- Pd2NiSi6 [I4/mmm]: PBEsol minimum optical phonon frequency ω_min at the Γ point (imaginary modes negative) 70.21 cm-1
- WMoS2Se2 [P-6m2], external pressure of 8 GPa: LDA minimum optical phonon frequency ω_min at the Γ point (imaginary modes negative) 52.64 cm-1